Co(CO)3(NO)(a) → Co(CO)2(NO)(a) + CO(a), CoSi2(110), Co/Si termination by rev-vdW-DF2 (remark: the barrier may be far too high, as the path may not begin at the reactant's lowest pose; it probably has a faster way to split; the saddle is mainly another motion than the bond's breaking) → length of the breaking Co-C bond in the transition state 2.63 Å, ν‡ (magnitude of the imaginary frequency, fixed slab) 77 cm-1, net Bader charge of the adsorbate at the transition state -1.44 e, zero-point vibrational energy correction to the forward reaction barrier 0.00 eV